Compound & System & Functional & Remark & Result \\
\hline
non-crystalline SiO$_2$ with 4.1 surface OH groups per square nanometer & tricarbonyl(trimethylenemethane)ruthenium adsorbed on a full inhibitor layer of (dimethylamino)dimethyl(octyl)silane (bound by SiMe2(nOct)(NMe2) + H* → SiC10H23* + C2H7N; 2.8 per nm²), surface cell area 1.45 nm² & r2SCAN+rVV10 & one patch of a glass that a learned potential made; the slab has a lower form & min. d(H···H) between adsorbate and inhibitor 2.16 Å; height of the precursor's Ru relative to the undisturbed layer's topmost non-H atom -4.1 Å; net Bader charge of the adsorbed molecule -0.02 e \\
pristine W(110) & reaction [C6H5N]H* + Y(MeCp)3 → [C6H5N]Y(MeCp)2* + MeCpH (Y(MeCp)3 = tris(methylcyclopentadienyl)yttrium) at a full inhibitor layer of aniline (bound by aniline → C6H6N* + ½ H2; 2.7 per nm²), surface cell area 1.48 nm² & r2SCAN+rVV10 & - & Bader charge on the reacting N atom in the transition state -1.22 e; Bader charge on the reacting H atom in the transition state 0.22 e; Bader charge on the reacting Y atom in the transition state 1.94 e; Bader charge on the reacting C atom in the transition state -0.21 e \\
clean TiN(100) & reaction MoCl5 → MoCl4* + Cl* at a full inhibitor layer of CF3C2H4SH (bound by CF3C2H4SH → C3H4SF3* + ½ H2; 5.6 per nm²), less one molecule per cell,, surface cell area 1.78 nm² & r2SCAN+rVV10 & not checked against measurements; its electronic state is in doubt & activation barrier from the adsorbed state 0.98 eV \\
non-crystalline HfO$_2$ with 6.7 surface OH groups per square nanometer & reaction Hf(NO3)4 → Hf(NO3)3* + NO3* at a full inhibitor layer of acetic acid (bound by AcOH + OH* → C2H3O2* + H2O; 6.7 per nm²), less one molecule per cell,, surface cell area 1.19 nm² & HSE06-D3(BJ)//r2SCAN+rVV10 & not checked against measurements; one patch of a glass that a learned potential made & reaction energy to the adsorbed products, relative to the separated reactants 0.03 eV \\
bare Ru(0001) & reaction Hf(MeCp)2Me(OMe) → C14H19HfO* + H* (by C-H scission; Hf(MeCp)2Me(OMe) = methoxo(methyl)bis(methylcyclopentadienyl)hafnium), 1.01 nm² cell, gas at 10 Pa & transition-state theory on r2SCAN+rVV10 & this method missed its lab check on sticking probabilities; crowded by its periodic images; other bonds change too; the adsorbed molecule has a nearly broken bond & log10(r$_{net}$ / s⁻¹) per site at 150 °C, competing reactions neglected 4.1; log10(r$_{net}$ / s⁻¹) per site at 250 °C, competing reactions neglected 4.1; log10(r$_{net}$ / s⁻¹) per site at 350 °C, competing reactions neglected 4.0; log10(r$_{net}$ / s⁻¹) per site at 450 °C, competing reactions neglected 4.0 \\